Calculations on a sheet of Sb2SeTe2 (R3m) (2 layers) with r2SCAN+D4 (remark: doubtful) yield an electron affinity of 4.09 eV.

Calculations on the (100) facet of Na2PdAs2 (Cmcm) (film 6.0 angstroms in thickness) with DFT-PBEsol yield an electron affinity of 2.22 eV.

With WC, we obtain for a film, in (100) orientation, of NaZnSb (sodium zinc antimonide) (approx. thickness 11 Å, Li instead of the outermost Na) an electron affinity of 4.06 eV.

Calculations on a sheet of 1T-SnSe2 (P-3m1) (2 layers) with PBEsol+D3(BJ) yield an electron affinity of 5.34 eV. As measured, SnSe2 (P-3m1) has an electron affinity of 5.18 eV (n-type).

With DFT (LDA), we obtain for the (001) surface of Sc2AlN3 (Cmcm) (8.7 Å film) an electron affinity of 3.33 eV.

Calculations on the (11-20) facet of Si2GeSn (R3m) (d_slab = 10.3 Å, hydrogen termination) with MS2 yield an electron affinity of 3.38 eV.

With WC, we obtain for the (100) facet of GaAl2P3 (Imm2) (film 7.7 angstroms in thickness) an electron affinity of 4.40 eV.

With DFT-PBE, we obtain for the (010) surface of Ga3AsSb2 (Imm2) (6.3 Å film) an electron affinity of 4.65 eV.

Calculations on the (010) facet of SnSi2N4 (P21/m) (film 7.6 angstroms in thickness) with DFT-r2SCAN yield an electron affinity of 5.45 eV.

With HSE06@PBE, we obtain for the (010) facet of β-NbNO (film 5.0 angstroms in thickness) an electron affinity of 1.91 eV.

With PW91, we obtain for the (110) facet of cubic double perovskite barium yttrium niobate (film 6.0 angstroms in thickness) an electron affinity of 2.02 eV.

With RPBE, we obtain for the (100) facet of SnSi2 (I41/amd) (d_slab = 8.2 Å, hydrogen termination) an electron affinity of 3.45 eV.